Simulation summary

Within LDA, the (010) surface of Ni2GeSi (space group P21/m) (10.1 Å film) is found to have a surface energy γ of 2.04 J m⁻².
Within PBEsol, the (100) surface of PtNiSi2 (space group Pmn21) (5.2 Å film) is found to have a surface energy γ of 1.85 J m⁻².
A (001) slab of orthorhombic Cs$_3$HF$_2$ (space group Immm, No. 71) (19.2 Å slab) was studied in r2SCAN, where its surface energy γ equals 0.30 J m⁻².
A (11$\bar{2}$0) slab of rhombohedral Ti$_4$CN$_3$ (space group R$\bar{3}$m, No. 166) (6.0 Å slab) was studied in LDA (remark: doubtful: it includes the strain energy of another functional's geometry), where its surface energy γ equals 3.48 J m⁻².
Within PET-MAD-S 1.6 (machine-learned potential), the (110) surface of CsCl-type LiAg (space group Pm-3m) (11.2 Å film) is found to have a surface energy γ of 0.65 J m⁻².
Within r2SCAN, a (11$\bar{2}$0) slab of trigonal Al$_3$BiAsSb (space group P3m1, No. 156) (4.3 Å slab) is found to have a surface energy γ of 0.47 J m⁻².
Within SevenNet-l3i5 (machine-learned potential), a (110) slab of tetragonal MnAu$_2$ (space group I4/mmm, No. 139) (11.8 Å slab) is found to have a surface energy γ of 0.76 J m⁻².
A (100) slab of monoclinic RbAuI$_3$ (space group C2/m, No. 12) (5.9 Å slab) was studied in r2SCAN, where its surface energy γ equals 0.13 J m⁻².
A (11$\bar{2}$0) slab of trigonal In$_2$GaP$_3$ (space group P3m1, No. 156) (4.1 Å slab) was studied in MACE-MPA-0 (machine-learned potential), where its surface energy γ equals 0.50 J m⁻².
Within PET-MAD-S 1.6 (machine-learned potential), a (11$\bar{2}$0) slab of hexagonal CuAl$_2$SiN$_4$ (space group P$\bar{6}$m2, No. 187) (7.9 Å slab) is found to have a surface energy γ of 1.70 J m⁻².
Within SevenNet-0 (machine-learned potential), a (10$\bar{1}$0) slab of hexagonal cadmium telluride (8.1 Å slab) is found to have a surface energy γ of 0.15 J m⁻².
Within PBEsol, the (11-20) surface of K4PtNi (space group R-3m) (5.3 Å film) is found to have a surface energy γ of 0.22 J m⁻².
A (100) slab of tetragonal GaAl$_2$As$_3$ (space group I$\bar{4}$m2, No. 119) (4.0 Å slab) was studied in PBE+D3(BJ) (remark: doubtful: it includes the strain energy of another functional's geometry), where its surface energy γ equals 0.80 J m⁻².
Within PBE, a (11$\bar{2}$0) slab of trigonal Ga$_2$AlP$_3$ (space group P3m1, No. 156) (3.9 Å slab) (remark: doubtful: it includes the strain energy of another functional's geometry) is found to have a surface energy γ of 0.62 J m⁻².
A (11$\bar{2}$0) slab of theta-tantalum nitride (space group P$\bar{6}$m2, No. 187) (5.9 Å slab) was studied in SevenNet-0 (machine-learned potential), where its surface energy γ equals 2.06 J m⁻².
The (001) surface of TiCu2 (space group Cmcm) (4.4 Å film) was studied in PBEsol, where its surface energy γ equals 1.81 J m⁻².
A (11$\bar{2}$0) slab of trigonal TiSiC$_2$ (space group P3m1, No. 156) (9.7 Å slab) was studied in PBEsol, where its surface energy γ equals 2.05 J m⁻².
Within r2SCAN, the (100) surface of Pt2GeSi (space group Pmn21) (7.3 Å film) is found to have a surface energy γ of 1.39 J m⁻².
Within revPBE, a (110) slab of tetragonal ZrTi$_2$N$_2$O (space group I4mm, No. 107) (8.7 Å slab) (remark: doubtful: it includes the strain energy of another functional's geometry) is found to have a surface energy γ of 0.85 J m⁻².
A (0001) slab of hexagonal lanthanum oxide (space group P$\bar{3}$m1, No. 164) (12.4 Å slab) was studied in vdW-DF2, where its surface energy γ equals 0.83 J m⁻².
A (100) slab of tetragonal dimanganese antimonide (Mn$_2$Sb) (space group P4/nmm, No. 129) (7.7 Å slab) was studied in RPBE (remark: not the ground state; doubtful: it includes the strain energy of another functional's geometry), where its surface energy γ equals 0.88 J m⁻².
The (110) surface of TiNi2Al (space group Fm-3m) (8.3 Å film) was studied in PET-OMat-S (machine-learned potential), where its surface energy γ equals 1.84 J m⁻².
Within r2SCAN, the (11-20) surface of MgZnO2 (space group P3m1) (8.2 Å film) is found to have a surface energy γ of 1.36 J m⁻².
Within PET-OMAD-S+D3(BJ) (machine-learned potential), the (001) surface of Na3SbS4 (space group I-43m) (14.2 Å film) is found to have a surface energy γ of 0.51 J m⁻².